{"compound": "Ag5Zn4Ga", "space_group": "P4/mmm", "method": "r2SCAN", "formation energy [eV/atom]": -0.01}
{"compound": "RuBrCl6", "space_group": "C2/c", "method": "r²SCAN+rVV10", "formation energy [eV/atom]": -0.52}
{"compound": "Sc2AgZn", "space_group": "Cmcm", "method": "r2SCAN", "formation energy [eV/atom]": -0.33}
{"compound": "NaLi3Rh2O6", "space_group": "C2/m", "method": "r2SCAN", "formation energy [eV/atom]": -1.53}
{"compound": "La7Ir5", "space_group": "C2/m", "method": "r2SCAN", "formation energy [eV/atom]": -0.74}
{"compound": "Cs3La3PuO8", "space_group": "R-3m", "method": "r2SCAN", "formation energy [eV/atom]": -2.94}
{"compound": "CaMgPd2Si2", "space_group": "P-3m1", "method": "r2SCAN", "formation energy [eV/atom]": -0.69}
{"compound": "Ba8PdAgAu2", "space_group": "P2/m", "method": "r2SCAN", "formation energy [eV/atom]": -0.43}
{"compound": "TiTaPdPt", "space_group": "P4mm", "method": "r2SCAN", "formation energy [eV/atom]": -0.61}
{"compound": "C13H4BF10NO2S", "space_group": "P-1", "method": "r²SCAN+rVV10", "formation energy [eV/atom]": -0.76}
{"compound": "Ru4ZnSi3", "space_group": "P4/mmm", "method": "r2SCAN", "formation energy [eV/atom]": -0.54}
{"compound": "Y4IrPd3", "space_group": "Pmm2", "method": "r2SCAN", "formation energy [eV/atom]": -0.91}
{"compound": "LaAu2Sn2", "space_group": "I4/mmm", "method": "r2SCAN", "formation energy [eV/atom]": -0.62}
{"compound": "Ni3CrS4", "space_group": "P-43m", "method": "r2SCAN", "formation energy [eV/atom]": -0.58}
{"compound": "Ta2Nb3C4", "space_group": "C2/m", "method": "r2SCAN", "formation energy [eV/atom]": -0.67}
{"compound": "Pb2Cu3O2(NO3)2(SeO3)2", "space_group": "Cmc21", "method": "r²SCAN+U+rVV10", "formation energy [eV/atom]": -0.86}
{"compound": "Ca2SnN2", "space_group": "Cmce", "method": "r2SCAN", "formation energy [eV/atom]": -0.82}
{"compound": "Nb2PtBe2", "space_group": "P4/mbm", "method": "r2SCAN", "formation energy [eV/atom]": -0.53}
{"compound": "Y2Ni4RuGe3", "space_group": "P-4m2", "method": "r2SCAN", "formation energy [eV/atom]": -0.58}
{"compound": "La2Rh3In5", "space_group": "Cmc21", "method": "r2SCAN", "formation energy [eV/atom]": -0.68}
{"compound": "Fr2EuCl4", "space_group": "I4/mmm", "method": "r²SCAN+rVV10", "formation energy [eV/atom]": -2.50}
{"compound": "AgBiCuO4", "space_group": "Imma", "method": "r2SCAN", "formation energy [eV/atom]": -0.67}
{"compound": "Zr4Zn2In", "space_group": "Cc", "method": "r2SCAN", "formation energy [eV/atom]": -0.26}
{"compound": "Na3AgHf2Se6", "space_group": "C2/m", "method": "r2SCAN", "formation energy [eV/atom]": -1.34}